formula, symmetry, case, theory, remark, result
LuAP (lutetium orthoaluminate), -, (1 0 0) slab, r2SCAN+rVV10, about 0.6 eV less on a face of like energy, semilocal electron affinity 0.41 eV; semilocal ionisation energy 7.16 eV
ScNi₃Ge₂ (scandium nickel germanide), P6₃/mmc, -, DFT (r2SCAN), -, volume 13.8 Å³/atom